{"compound": "[Co(C2H6NO)(H2O)4]²⁺ complex in water", "system": "octahedral, singlet, ligand bound by 1 alcohol O and 1 amine N; ligand, in any protonation state: ethanolamine", "method": "ωB97M-V/SMD//B3LYP-D4 with no outer waters", "Wiberg bond order from Co to the ligand's alcohol O": 0.60, "Wiberg bond order from Co to the ligand's amine N": 0.51, "lowest Wiberg bond order from Co to water": 0.23, "highest Wiberg bond order from Co to water": 0.33}